Simulation summary

AuCd-type MoIr, isolated Mg impurity by r2SCAN -> heat of solution of magnesium on the molybdenum sublattice 0.67 eV, solution energy of Mg on the Mo site at saturation 1.08 eV, Mg_Mo defect relaxation volume ΔV_rel 1.2 Å^3